Calculated properties

When TiNi5Ga2 (I4/mmm) is calculated with r2SCAN (remark: metallic, and in good metals electrons carry most of the heat), the B/G is 2.23, the longitudinal acoustic velocity is 6.01 km s⁻¹, the transverse elastic wave velocity vt is 3.18 km s⁻¹, the Debye velocity is 3.56 km s⁻¹, the θD is 467 K and the minimum lattice contribution to the thermal conductivity is 1.3 W/m·K.

We ran r2SCAN+rVV10 on C4H3O2N2I (P21) and found that its B/G is 2.22, its longitudinal acoustic velocity is 3.09 km s⁻¹, its transverse elastic wave velocity vt is 1.64 km s⁻¹, its Debye velocity is 1.83 km s⁻¹, its θD is 236 K and its minimum lattice contribution to the thermal conductivity is 0.66 W/m·K.

We ran r2SCAN on OsSbS (P21/c) and found that its B/G is 1.47, its longitudinal acoustic velocity is 5.46 km s⁻¹, its transverse elastic wave velocity vt is 3.26 km s⁻¹, its Debye velocity is 3.61 km s⁻¹, its θD is 405 K and its minimum lattice contribution to the thermal conductivity is 0.95 W/m·K.

We ran r2SCAN on Cu2Ag3Au3 (Immm) (remark: metallic, and in good metals electrons carry most of the heat) and found that its B/G is 4.31, its longitudinal acoustic velocity is 3.57 km s⁻¹, its transverse elastic wave velocity vt is 1.50 km s⁻¹, its Debye velocity is 1.70 km s⁻¹, its θD is 201 K and its minimum lattice contribution to the thermal conductivity is 0.58 W/m·K.

When Tb3NS3 (Pnma) is calculated with r2SCAN, the B/G is 1.96, the longitudinal acoustic velocity is 4.33 km s⁻¹, the transverse elastic wave velocity vt is 2.39 km s⁻¹, the Debye velocity is 2.66 km s⁻¹, the θD is 286 K and the minimum lattice contribution to the thermal conductivity is 0.66 W/m·K.

When Cs2PtBr4 (P4/mmm) is calculated with r2SCAN+rVV10, the B/G is 1.69, the longitudinal acoustic velocity is 2.14 km s⁻¹, the transverse elastic wave velocity vt is 1.23 km s⁻¹, the Debye velocity is 1.37 km s⁻¹, the θD is 119 K and the minimum lattice contribution to the thermal conductivity is 0.22 W/m·K.

When HfNb5Mo4 (P4/mmm) is calculated with r2SCAN (remark: metallic, and in good metals electrons carry most of the heat), the B/G is 3.54, the longitudinal acoustic velocity is 5.20 km s⁻¹, the transverse elastic wave velocity vt is 2.36 km s⁻¹, the Debye velocity is 2.66 km s⁻¹, the θD is 306 K and the minimum lattice contribution to the thermal conductivity is 0.82 W/m·K.

When Ag2SiF8 (C2/m) is calculated with r2SCAN, the B/G is 3.60, the longitudinal acoustic velocity is 3.86 km s⁻¹, the transverse elastic wave velocity vt is 1.74 km s⁻¹, the Debye velocity is 1.96 km s⁻¹, the θD is 250 K and the minimum lattice contribution to the thermal conductivity is 0.75 W/m·K.

When AsTe (P-1) is calculated with r2SCAN+rVV10, the B/G is 1.88, the longitudinal acoustic velocity is 2.40 km s⁻¹, the transverse elastic wave velocity vt is 1.34 km s⁻¹, the Debye velocity is 1.49 km s⁻¹, the θD is 141 K and the minimum lattice contribution to the thermal conductivity is 0.28 W/m·K.

When FeRhPtCu (F-43m) is calculated with r2SCAN (remark: metallic, and in good metals electrons carry most of the heat), the B/G is 2.73, the longitudinal acoustic velocity is 5.02 km s⁻¹, the transverse elastic wave velocity vt is 2.49 km s⁻¹, the Debye velocity is 2.79 km s⁻¹, the θD is 351 K and the minimum lattice contribution to the thermal conductivity is 0.99 W/m·K.

When FePt2Cu (I4/mmm) is calculated with r2SCAN (remark: metallic, and in good metals electrons carry most of the heat), the B/G is 2.64, the longitudinal acoustic velocity is 4.64 km s⁻¹, the transverse elastic wave velocity vt is 2.33 km s⁻¹, the Debye velocity is 2.61 km s⁻¹, the θD is 325 K and the minimum lattice contribution to the thermal conductivity is 0.90 W/m·K.

We ran r2SCAN+U on CaVP2O7 (P-1) and found that its B/G is 1.65, its longitudinal acoustic velocity is 6.51 km s⁻¹, its transverse elastic wave velocity vt is 3.77 km s⁻¹, its Debye velocity is 4.19 km s⁻¹, its θD is 550 K and its minimum lattice contribution to the thermal conductivity is 1.5 W/m·K.

When Ca2MgPd3 (R-3m) is calculated with r2SCAN (remark: metallic, and in good metals electrons carry most of the heat), the B/G is 2.56, the longitudinal acoustic velocity is 4.45 km s⁻¹, the transverse elastic wave velocity vt is 2.26 km s⁻¹, the Debye velocity is 2.53 km s⁻¹, the θD is 279 K and the minimum lattice contribution to the thermal conductivity is 0.68 W/m·K.

When C12H10CuN2O6 (Cc) is calculated with r2SCAN+rVV10, the B/G is 2.21, the longitudinal acoustic velocity is 4.41 km s⁻¹, the transverse elastic wave velocity vt is 2.34 km s⁻¹, the Debye velocity is 2.62 km s⁻¹, the θD is 372 K and the minimum lattice contribution to the thermal conductivity is 1.2 W/m·K.

When Zr4P3S (R-3m) is calculated with r2SCAN (remark: metallic, and in good metals electrons carry most of the heat), the B/G is 1.74, the longitudinal acoustic velocity is 6.48 km s⁻¹, the transverse elastic wave velocity vt is 3.69 km s⁻¹, the Debye velocity is 4.11 km s⁻¹, the θD is 462 K and the minimum lattice contribution to the thermal conductivity is 1.1 W/m·K.

When ScNiPd (C2/m) is calculated with r2SCAN (remark: metallic, and in good metals electrons carry most of the heat), the B/G is 3.38, the longitudinal acoustic velocity is 5.05 km s⁻¹, the transverse elastic wave velocity vt is 2.33 km s⁻¹, the Debye velocity is 2.62 km s⁻¹, the θD is 317 K and the minimum lattice contribution to the thermal conductivity is 0.89 W/m·K.

We ran r2SCAN on La3YTi4O14 (R-3m) and found that its B/G is 1.97, its longitudinal acoustic velocity is 7.64 km s⁻¹, its transverse elastic wave velocity vt is 4.21 km s⁻¹, its Debye velocity is 4.69 km s⁻¹, its θD is 600 K and its minimum lattice contribution to the thermal conductivity is 1.7 W/m·K.

When La3MgZn8 (R3m) is calculated with r2SCAN (remark: metallic, and in good metals electrons carry most of the heat), the B/G is 2.88, the longitudinal acoustic velocity is 3.66 km s⁻¹, the transverse elastic wave velocity vt is 1.78 km s⁻¹, the Debye velocity is 2.00 km s⁻¹, the θD is 220 K and the minimum lattice contribution to the thermal conductivity is 0.54 W/m·K.

We ran r2SCAN on CrPt2Cu (I4/mmm) (remark: metallic, and in good metals electrons carry most of the heat) and found that its B/G is 2.24, its longitudinal acoustic velocity is 4.69 km s⁻¹, its transverse elastic wave velocity vt is 2.48 km s⁻¹, its Debye velocity is 2.77 km s⁻¹, its θD is 343 K and its minimum lattice contribution to the thermal conductivity is 0.93 W/m·K.

When colquiriite-type LiCaGaF6 is calculated with r2SCAN, the B/G is 2.03, the longitudinal acoustic velocity is 5.78 km s⁻¹, the transverse elastic wave velocity vt is 3.15 km s⁻¹, the Debye velocity is 3.52 km s⁻¹, the θD is 456 K and the minimum lattice contribution to the thermal conductivity is 1.3 W/m·K.

We ran r2SCAN+rVV10 on BaPTe3 (P21/c) and found that its B/G is 2.93, its longitudinal acoustic velocity is 2.71 km s⁻¹, its transverse elastic wave velocity vt is 1.31 km s⁻¹, its Debye velocity is 1.47 km s⁻¹, its θD is 134 K and its minimum lattice contribution to the thermal conductivity is 0.28 W/m·K.

We ran r2SCAN on PtCu2Au (Cmmm) (remark: metallic, and in good metals electrons carry most of the heat) and found that its B/G is 3.21, its longitudinal acoustic velocity is 4.15 km s⁻¹, its transverse elastic wave velocity vt is 1.95 km s⁻¹, its Debye velocity is 2.19 km s⁻¹, its θD is 271 K and its minimum lattice contribution to the thermal conductivity is 0.77 W/m·K.

When PdCu2Ag (P4/mmm) is calculated with r2SCAN (remark: metallic, and in good metals electrons carry most of the heat), the B/G is 3.32, the longitudinal acoustic velocity is 4.51 km s⁻¹, the transverse elastic wave velocity vt is 2.09 km s⁻¹, the Debye velocity is 2.36 km s⁻¹, the θD is 293 K and the minimum lattice contribution to the thermal conductivity is 0.84 W/m·K.

When LaY3Al2 (Pmc21) is calculated with r2SCAN (remark: metallic, and in good metals electrons carry most of the heat), the B/G is 2.02, the longitudinal acoustic velocity is 4.31 km s⁻¹, the transverse elastic wave velocity vt is 2.35 km s⁻¹, the Debye velocity is 2.62 km s⁻¹, the θD is 258 K and the minimum lattice contribution to the thermal conductivity is 0.55 W/m·K.

We ran r2SCAN on Sc4CoCu2Al (R-3m) (remark: metallic, and in good metals electrons carry most of the heat) and found that its B/G is 1.93, its longitudinal acoustic velocity is 5.63 km s⁻¹, its transverse elastic wave velocity vt is 3.11 km s⁻¹, its Debye velocity is 3.47 km s⁻¹, its θD is 400 K and its minimum lattice contribution to the thermal conductivity is 0.99 W/m·K.

We ran r2SCAN+rVV10 on InGeF5 (C2/m) and found that its B/G is 1.72, its longitudinal acoustic velocity is 3.73 km s⁻¹, its transverse elastic wave velocity vt is 2.14 km s⁻¹, its Debye velocity is 2.37 km s⁻¹, its θD is 286 K and its minimum lattice contribution to the thermal conductivity is 0.73 W/m·K.

When CuFeF5 (P-1) is calculated with r2SCAN+U, the B/G is 1.46, the longitudinal acoustic velocity is 4.55 km s⁻¹, the transverse elastic wave velocity vt is 2.72 km s⁻¹, the Debye velocity is 3.01 km s⁻¹, the θD is 382 K and the minimum lattice contribution to the thermal conductivity is 1.0 W/m·K.

When Zr2Fe3Ru (P63/mmc) is calculated with r2SCAN (remark: metallic, and in good metals electrons carry most of the heat), the B/G is 2.19, the longitudinal acoustic velocity is 5.52 km s⁻¹, the transverse elastic wave velocity vt is 2.94 km s⁻¹, the Debye velocity is 3.29 km s⁻¹, the θD is 394 K and the minimum lattice contribution to the thermal conductivity is 1.0 W/m·K.

We ran r2SCAN on TlCuAsO4 (C2/c) and found that its B/G is 1.70, its longitudinal acoustic velocity is 2.71 km s⁻¹, its transverse elastic wave velocity vt is 1.56 km s⁻¹, its Debye velocity is 1.73 km s⁻¹, its θD is 204 K and its minimum lattice contribution to the thermal conductivity is 0.51 W/m·K.

When Sc2TiP3 (C2/m) is calculated with r2SCAN (remark: metallic, and in good metals electrons carry most of the heat), the B/G is 1.50, the longitudinal acoustic velocity is 7.73 km s⁻¹, the transverse elastic wave velocity vt is 4.59 km s⁻¹, the Debye velocity is 5.09 km s⁻¹, the θD is 583 K and the minimum lattice contribution to the thermal conductivity is 1.4 W/m·K.

We ran r2SCAN+rVV10 on CsEuS2 (R-3m) and found that its B/G is 1.83, its longitudinal acoustic velocity is 3.80 km s⁻¹, its transverse elastic wave velocity vt is 2.14 km s⁻¹, its Debye velocity is 2.38 km s⁻¹, its θD is 227 K and its minimum lattice contribution to the thermal conductivity is 0.46 W/m·K.

When La2InTe (Cmcm) is calculated with r2SCAN+rVV10 (remark: metallic, and in good metals electrons carry most of the heat), the B/G is 1.96, the longitudinal acoustic velocity is 3.80 km s⁻¹, the transverse elastic wave velocity vt is 2.09 km s⁻¹, the Debye velocity is 2.33 km s⁻¹, the θD is 216 K and the minimum lattice contribution to the thermal conductivity is 0.43 W/m·K.